{"formula": "PbHg₂SeTe₂", "sg": "Imm2, #44", "xc": "r2SCAN", "remark": "doubtful", "reciprocal of the direction-averaged inverse hole effective mass [m0]": 0.406}
{"formula": "CoAl (cobalt aluminide)", "sg": "P2₁3, #198", "case": "(111) biaxial strain, ε∥ = +4.5%, ε⊥ = 0", "xc": "PBE", "density of states within about 0.2 eV of the Fermi energy [states/eV per atom]": 0.923}
{"formula": "ordered W₀.₅Mo₀.₅S₂", "case": "freestanding sheet, -0.5% in-plane biaxial strain", "xc": "PBE", "computed direct band gap [eV]": 1.772}
{"formula": "Zr₂CoRuNi₂Si₄", "sg": "C222, #21", "xc": "PET-OMat-S (machine-learned potential)", "bulk modulus B [GPa]": 172}
{"formula": "SnSi₂O₆", "sg": "C2, #5", "case": "under an applied pressure of 16 GPa", "xc": "GLLB-SC", "effective mass of electrons [m0]": 0.48}
{"formula": "CoAg", "sg": "P-6m2", "case": "-2.4% uniaxial strain along [1-100]", "xc": "PBEsol", "a [Å]": 2.631, "cell parameter along the c axis [Å]": 4.485, "volumetric mass density [g/cc]": 10.12, "mean NN distance [Å]": 2.631, "minimum distance from Ag to its nearest neighbors [Å]": 2.631, "maximum distance from Ag to its first-shell neighbors [Å]": 2.730}
{"formula": "Fe₃Co₅", "sg": "Pm, #6", "xc": "MACE-MPA-0 (machine-learned potential)", "remark": "doubtful", "bulk modulus B [GPa]": 200}
{"formula": "Nb₂RuCu", "sg": "P4/mmm, #123", "xc": "vdW-DF2", "cell volume per atom [Å³/atom]": 16.8}